crystal  space group  case  method  remark  result
Ru₄₅Al₃₀C₂₅ with an amorphous structure  -  melt-quench model, fixed atomic positions  PBEsol + Kubo-Greenwood  the same calculation in r2SCAN missed its lab check on glasses; some light atoms bonded to each other; a learned potential made the glass  residual resistivity 265 μΩ cm
t-HfO₂ (001) slab in vacuum (P42/nmc, 2 cation layers)  -  2 adsorbed H₂O per face per 25 Å² surface unit cell, indices based on a 3.6 × 3.6 × 5.2 Å unit cell  one-shot HSE06 on r2SCAN+rVV10 orbitals and geometries  not checked against measurements; it may have no barrier to the lower form; only metastable  energy relative to the bulk monoclinic (P21/c) phase and free H2O at 0 K 272.6 meV per cation
gallium(III) phosphide (GaP)  -  silicon-vacancy pair (Si(Ga)–V(Ga)), charge +1, spin 3/2, about Cs symmetry, nucleus: P with 1 Si at 2.26 Å and 2 Ga at 2.40 Å, 3.87 Å from the atom with the most spin  r2SCAN on HSE06 geometries  the ground state is unsure; the isotropic part lacks core polarization  isotropic ³¹P hyperfine coupling a 188 MHz; axial ³¹P hyperfine coupling b (A∥ = a + 2b) 28.1 MHz
CuInP2S6-type monolayer of CuGaP2S6 in its polar form  -  the polar form is taken with its dipole pointing up, doped by two symmetric gates, carriers at 300 K, atoms held fixed  PBEsol with spin-orbit coupling  not checked against measurements; rough if the carriers fill a light pocket  Fermi level minus the valence band maximum with 10×10¹³ holes per cm² -99 meV; Fermi level minus the valence band maximum with 3×10¹³ holes per cm² -26 meV; Fermi level minus the valence band maximum with 1×10¹³ holes per cm² 15 meV; Fermi level minus the conduction band minimum with 1×10¹³ electrons per cm² 78 meV; Fermi level minus the conduction band minimum with 3×10¹³ electrons per cm² 204 meV
Mo impurity in a Σ5(001) twist boundary of FCC Ir  -  substitutional at Ir site, 2.71 solute atoms/nm²  LAK + Landauer transport  the same calculation in r2SCAN missed its lab check on pure metals' clean boundaries; may not be converged  specific resistance added to the clean boundary's 0.128 fΩ m²; specific resistance 0.752 fΩ m²; mean electron reflection probability 60.0 %; Landauer conductance per area 0.7977 ×10¹⁵ S/m²
non-crystalline SiO₂ bearing 4.1 surface OH groups per nm²  -  reaction O-SiMe2Cl* + H2O → O-SiMe2(OH)* + HCl (co-reactant's ligand exchange; following O-H* + SiMe2Cl2 → O-SiMe2Cl* + HCl; the grafted Si is bonded to one O of the surface), periodic cell with a 1.45 nm² cross section  r2SCAN+rVV10  one patch of a glass that a learned potential made  highest occupied level of the slab (after the step, with any gaseous product gone, relative to vacuum) -7.43 eV; lowest unoccupied level of the slab (after the step, with any gaseous product gone, relative to vacuum) -1.65 eV; change in the cell's outward dipole (after the step, with any gaseous product gone, from the surface before the step) 0.02 e Å
chlorine interstitial defect in amorphous In-Ga-Zn oxide of metal composition In:Ga:Zn = 1:2:1  -  where at charge -1 it settles as chloride, Cl forming 2.56 Å and 2.68 Å bonds to In, Fermi level at the bottom of the conduction band, ½Cl₂ as the reference state  HSE06  a learned potential made the glass; not checked against measurements; one site in one model  formation energy (charge -1) -1.29 eV
rhodium aluminide (RhAl)  No. 221  vacancy-assisted gallium migration, Rh-site substitutional–vacancy pair, vacancy also on the Rh site  PBEsol on r2SCAN geometries  not checked against measurements; an upper bound; activation energies built on it missed their lab check  migration barrier (in all three dimensions) 3.43 eV; top of the highest hop in which the guest moves (above the lowest guest-vacancy pair) 0.98 eV
non-crystalline In-Zn oxide of metal composition In:Zn = 1:2  -  Zn atom (with a share of the trapped electrons; neighbours O at 1.98, 2.03 and 2.19 Å; nearest metal Zn at 2.60 Å; 1.46 Å from the defect) at an O vacancy with one H 2.9 Å away (charge -1; as H on metal; the missing O was bonded to 4 Zn; the metals nearest to the vacant site are Zn at 1.5 Å, Zn at 1.6 Å, Zn at 1.8 Å, Zn at 2.3 Å and Zn at 3.2 Å)  r2SCAN ΔSCF  not checked against measurements; a learned potential made the glass; it may ionize in a larger cell; metals trap two of the electrons, and in HSE06 such forms are almost never as stable as charge +1; without the cell's charged background, about 0.2 eV higher per unit of positive charge  core-level Zn 2p binding-energy shift (relative to its element's mean in the defect-free film) -0.04 eV
Ag atom dissolved interstitially in amorphous Al₂O₃  -  defect charge 0, energetically preferred site of each cell, arithmetic mean over cells  r2SCAN  not checked against measurements; a learned potential made the glass; the glass settled further in some cells  solution energy (against bulk Ag) 2.68 eV; solution energy (against a free Ag atom) -0.19 eV
monoclinic (P21/c) Hf0.25Zr0.75O2 with Ca on 6.25% of the cation sites and compensating vacancies on 3.12% of the O sites  -  stress-free, one quasi-random Zr23Hf7Ca2O62 cell  r2SCAN+rVV10  -  mean Born effective charge of Ca 2.55 e; mean Born effective charge of Zr 5.20 e; mean Born effective charge of Hf 5.19 e; mean Born effective charge of O -2.60 e
O vacancy near the interface of amorphous HfO₂ on monolayer MoS₂  -  6.1 Å into the amorphous HfO2 from interface 1, total charge +2, reaction: H in the O vacancy + H on a nearby anion → the vacancy + H2  HSE06+D3(BJ)  one path at one site in one model; the reactants have a lower arrangement; the products have a lower arrangement; not checked against measurements  reaction energy (final less initial state) 0.31 eV
the product complex of the gas-phase reaction Mo((CH3)3CN)2(N(CH3)2)2 + SiH3OH → Mo((CH3)3CN)2(N(CH3)2)(OSiH3) + HN(CH3)2  -  singlet; second reactant: a molecular model of a lone silanol, in its smallest model; surface modeled: silica  PBE0-D3(BJ)//ωB97X-D3(BJ)  not checked against measurements  enthalpy at 298 K relative to the separated reactants -79.1 kJ/mol
bare Al(111)  -  reaction BCl3 → BCl2* + Cl* (dissociative adsorption), 1.10 nm² cell  r2SCAN+rVV10  this method missed its lab check on barriers  activation barrier (from the adsorbed state) 0.06 eV; transition-state energy (relative to the separated reactants) -0.45 eV; reverse barrier 0.13 eV; overall barrier (largest rise from any state to a later one) 0.06 eV
gaseous BMe2(OSiMe3)  -  name: dimethyl(trimethylsiloxy)borane  binary-encounter-Bethe (BEB) theory on Hartree-Fock orbitals with an ωB97M-V threshold  this method missed its lab check  peak total electron-impact ionization cross section 20.3 Å²
Zr at the Rh(111)/TiN(111) coincidence interface with N-terminated TiN  -  area per solute 1.00 nm², supercell with 16:13 surface cells, rotation angle 13.9°, in-plane strains in TiN of -0.4% and -0.4%  r2SCAN  not checked against measurements; an idealized interface, with no sites tried inside the TiN; the host has moments that may be an artifact  free-surface segregation energy from a substitutional site in bulk Rh (negative if bound) (solute on the Rh fracture surface) -0.32 eV